AM05 gives Zn2VS4 (I-4) a density of states N(E) averaged over approximately E_F ± 0.4 eV of 0.334 states/eV per atom, a degree of spin polarisation around E_F of 85.26 % and a highest spin moment of any atom of 0.949 μB.
PBEsol predicts that BiSbTe2Se2 (Cm) (1 + 1 superlattice) has an average bond length from Bi to its 6 closest atoms of 3.051 angstrom and an average bond length from Sb to its 6 closest atoms of 3.001 angstrom.
BLYP gives LaPdAlGa (Amm2) (1 + 1 superlattice) (remark: doubtful: it includes the strain energy of another functional's geometry) a formation energy of -0.75 eV/atom.
PBEsol predicts that PdPtSe4 (P21/c) (1/1 SL) has an average bond length from Pd to its 6 closest atoms of 2.556 angstrom and an average bond length from Pt to its 6 closest atoms of 2.535 angstrom.
MS2 gives Mn2CoIn (F-43m) (remark: not the ground state) an atomic volume of 14.2 Å3/atom.
r2SCAN gives Pt2Pd2Fe3Co3 (Pmn21) (2/2 SL) a total magnetic moment per atom of 1.58 Bohr magnetons per atom.
PBEsol predicts that NdCd (Pm-3m) has an atomic volume of 27.6 Å3/atom.
vdW-DF2 predicts that Hf2ZrScNb4 (Cmm2) (2/2 SL) has an atomic volume of 21.5 Å3/atom.